amorphous SiO2 with 1.4 free OH per nm², etch step (*O)Si(OH)3 + H2O(g) → *OH + Si(OH)4(g) (H2O breaking the last Si-O back bond; once the site has reacted with 2 H2O), at the Si that starts bonded to O at 1.62, O at 1.63, O at 1.63 and O at 1.64 Å, whose 1.64 Å bond breaks, 1.45 nm² cell by rev-vdW-DF2//r2SCAN+rVV10 (remark: r2SCAN+rVV10 missed its lab check on barriers; a higher saddle may lie on the way; one patch of a glass that a learned potential made; one site of one small amorphous model; the barrier may be largely the molecule's release from another site; the surface is metastable, as it has a lower form) => E_act (adsorbed reactants → TS) 1.79 eV, E(TS) − E(separated reactants) 0.62 eV, reverse barrier height measured from the adsorbed product state 0.94 eV, largest forward energy span between any two states of the reaction profile, including desorption 1.96 eV